Computed values

We ran MACE-MPA-0 (machine-learned potential) on Pb3Si5 in No. 160 and found that its cell volume per atom is 27.9 Å3/atom.